Computed values

[PET-OMAD-S+D3(BJ) (machine-learned potential)] rhombohedral InGaN2 (space group R-3m, rhombohedral): formation energy = -0.08 eV/atom
[PBEsol] SnSb2Te4 (space group I-4m2): formation energy = -0.07 eV/atom; vs experiment: SnSb2Te4 (R-3m): formation enthalpy = -140.4 kJ/mol, or -0.2079 eV/atom (298 K, EMF)
[PBEsol] orthorhombic Mg2AgBiO4 (space group Pmc21, orthorhombic): formation energy = -1.54 eV/atom
[PET-OMAD-S (machine-learned potential)] monoclinic Al3As2Sb (space group Cm, monoclinic): formation energy = -0.30 eV/atom
[r2SCAN+D3(BJ)] trigonal In3As2Sb (space group P3m1, trigonal): formation energy = -0.30 eV/atom
[PBEsol] tetragonal Fe2CoNi (space group I-4m2, tetragonal): formation energy = 0.02 eV/atom
[LDA] hexagonal W2Mo5N7 (space group P-6m2, hexagonal) (remark: doubtful: it includes the strain energy of another functional's geometry): formation energy = -0.68 eV/atom
[LDA] tetragonal MgSnO2 (space group P4mm, tetragonal): formation energy = -1.82 eV/atom
[LDA] rhombohedral GaAlNSb (space group R3m, rhombohedral): formation energy = -0.08 eV/atom
[PBEsol] tetragonal NiAgPt2 (space group P4/mmm, tetragonal) (remark: doubtful: it includes the strain energy of another functional's geometry): formation energy = 0.10 eV/atom
[PBE] Be3HgS2Se2 (space group R3m) (remark: doubtful: it includes the strain energy of another functional's geometry): formation energy = -0.58 eV/atom
[SevenNet-l3i5 (machine-learned potential)] trigonal YGaN2 (space group P3m1, trigonal): formation energy = -0.83 eV/atom
[PBE+D3(BJ)] hexagonal TaWS4 (space group P-6m2, hexagonal): formation energy = -1.06 eV/atom
[PBEsol+D3(BJ)] monoclinic AuSbS2 (space group C2/c, monoclinic) (remark: doubtful: it includes the strain energy of another functional's geometry): formation energy = -0.07 eV/atom
[r2SCAN+D3(BJ)] rhombohedral ScHO2 (space group R-3m, rhombohedral): formation energy = -2.81 eV/atom; vs experiment: ScHO2 (orthorhombic): formation enthalpy = -1093.3 kJ/mol (298 K)
[PBE] monoclinic PtNi3Al4 (space group Pm, monoclinic) (remark: doubtful: it includes the strain energy of another functional's geometry): formation energy = -0.67 eV/atom